Calculated properties

Compound  Case  Method  Remark  Harmonic wavenumber [cm-1]  Harmonic wavenumber after deuteration (H → D) [cm-1]
SiO2(101) (α-cristobalite, 4.9 single silanols/nm²)  band of the antisymmetric Al-Cl stretch of Cl bonded to Al (mixed with the Al-O stretch of OH bonded to Al and Si; one mode per cell) at the reacting site after the step O-SiMe3* + AlCl3 → O-AlCl2* + SiMe3Cl (earlier: SiMe3(NMe2) binds at O-H and loses NMe2 as HNMe2), 1.6 nm² surface cell  r²SCAN+rVV10  such values missed their lab check in r2SCAN+rVV10; the product may have lower forms; less sure, as it couples to atoms that were held  547  556